At the r2SCAN+rVV10 level, a surface O atom (bonded to 3 Al, and to Hf of the adsorbate; 0.2 Å above the adsorbate-free surface's top heavy atom; one of 2 alike) beside intact adsorbed HfCl4 on bare alpha-Al₂O₃ (11̄02) (surface coverage 0.82 nm⁻²) shows a minimum bond distance r_min(O–Al) of 1.87 angstrom, a d_max(O–Al) of 2.27 angstrom and a distance from surface O to the bonded Hf atom of the adsorbate of 2.10 angstrom.